Simulation summary

1. Ac4N2TeSeI2 (space group Cm): PET-MAD-S 1.6 (machine-learned potential) isotropic aggregate VS 1.478 km/s, elastic Debye temperature θD 153.3 K
2. Cu3Sc2AlO6 (space group C2/m): DFT-PBEsol isotropic aggregate VS 3.390 km/s, elastic Debye temperature θD 499.7 K
3. La2In2SiGe3 (space group P3m1): MACE-MPA-0 (machine-learned potential) isotropic aggregate VS 1.761 km/s, elastic Debye temperature θD 201.8 K
4. AgHg2InSe2S2 (space group Cm): PET-OMat-S (machine-learned potential) isotropic aggregate VS 1.493 km/s, elastic Debye temperature θD 164.6 K
5. BaSrZn2O4 (space group Pmn21): DFT-PBEsol isotropic aggregate VS 2.827 km/s, elastic Debye temperature θD 386.4 K
6. InAl2GaP2Sb2 (space group Pm): DFT-PBEsol isotropic aggregate VS 2.701 km/s, elastic Debye temperature θD 304.1 K
7. KGaSe2 (space group C2/c): DFT-PBEsol isotropic aggregate VS 1.497 km/s, elastic Debye temperature θD 161.1 K
8. GaAlB3N5 (space group R3m): DFT-PBEsol isotropic aggregate VS 6.217 km/s, elastic Debye temperature θD 1035 K
9. Co4ZrTaSi4 (space group Cmmm): PET-OMat-S (machine-learned potential) isotropic aggregate VS 3.431 km/s, elastic Debye temperature θD 482.8 K
10. Fe6Co3SiGe2 (space group C2/m): PET-OMat-S (machine-learned potential) isotropic aggregate VS 2.406 km/s, elastic Debye temperature θD 356.4 K
11. La2AgPt5Al4 (space group Cmmm): PET-OMat-S (machine-learned potential) isotropic aggregate VS 2.348 km/s, elastic Debye temperature θD 293.6 K
12. Ga3Al4As7 (space group R3m): DFT-PBEsol isotropic aggregate VS 3.060 km/s, elastic Debye temperature θD 357.1 K
13. MnFe3Ni2Ge2 (space group Fmmm): MACE-MPA-0 (machine-learned potential) isotropic aggregate VS 2.507 km/s, elastic Debye temperature θD 364.7 K
14. SrPbHf2S2O4 (space group Cm): DFT-PBEsol isotropic aggregate VS 2.924 km/s, elastic Debye temperature θD 372.9 K
15. NbRuIrMo (space group Pmmm): hybrid DFT (HSE06) isotropic aggregate VS 2.928 km/s, elastic Debye temperature θD 396.6 K
16. K2Li2HfTe4 (space group C222): DFT-PBEsol isotropic aggregate VS 1.197 km/s, elastic Debye temperature θD 124.2 K
17. In4AsPBi2 (space group I-4): PET-MAD-S 1.6+D3(BJ) (machine-learned potential) isotropic aggregate VS 1.872 km/s, elastic Debye temperature θD 197.0 K
18. AlInNb2O8 (space group Cm): PET-OMAD-S (machine-learned potential) isotropic aggregate VS 3.286 km/s, elastic Debye temperature θD 467.3 K
19. Al5P3Se3 (space group Pmm2): HSEsol isotropic aggregate VS 3.250 km/s, elastic Debye temperature θD 383.9 K
20. NaLi3Cl4 (space group Imm2): DFT-PBEsol isotropic aggregate VS 2.006 km/s, elastic Debye temperature θD 243.5 K
21. CoCuNi2 (space group P2/m): MACE-MPA-0 (machine-learned potential) isotropic aggregate VS 3.130 km/s, elastic Debye temperature θD 465.8 K
22. ScGaAlN3 (space group Imm2): DFT (LDA) isotropic aggregate VS 5.184 km/s, elastic Debye temperature θD 809.2 K
23. PdTe2Se3 (space group Pm): DFT-PBEsol isotropic aggregate VS 1.762 km/s, elastic Debye temperature θD 203.0 K
24. In3GaS4Te2 (space group P1): DFT-PBEsol isotropic aggregate VS 1.568 km/s, elastic Debye temperature θD 169.7 K
25. GaBiO4 (space group Cmmm): hybrid DFT (HSE06) isotropic aggregate VS 3.278 km/s, elastic Debye temperature θD 481.1 K
26. CrB-type nickel monoboride: DFT-PBEsol isotropic aggregate VS 4.009 km/s, elastic Debye temperature θD 672.4 K
27. Ir4PdAuZn6 (space group I4/mmm): DFT-PBEsol isotropic aggregate VS 2.290 km/s, elastic Debye temperature θD 319.6 K
28. HfTiZrNi4Sb4 (space group I-4): PET-OMat-S (machine-learned potential) isotropic aggregate VS 2.620 km/s, elastic Debye temperature θD 321.4 K
29. Li2GaRhO4 (space group P2/m): hybrid DFT (HSE06) isotropic aggregate VS 3.553 km/s, elastic Debye temperature θD 565.2 K
30. BaAgBr3 (space group C2/m): DFT-PBEsol isotropic aggregate VS 1.305 km/s, elastic Debye temperature θD 136.8 K
31. Zr5Cr (space group P4/mmm): DFT-PBEsol isotropic aggregate VS 2.142 km/s, elastic Debye temperature θD 263.5 K
32. Si5C3SnGe (space group Cm): DFT (r2SCAN) isotropic aggregate VS 4.365 km/s, elastic Debye temperature θD 594.2 K